DFT results

- MnLiS2 (C2/m), kelvin: 600: PBEsol+DMFT at 600 K, paramagnetic DMFT band gap in the paramagnetic phase 0.5 eV, largest dynamically screened local magnetic moment along a single axis in the paramagnetic phase (DMFT) 4.0 Bohr magnetons, maximum instantaneous local moment along a single axis (DMFT) 4.14 Bohr magnetons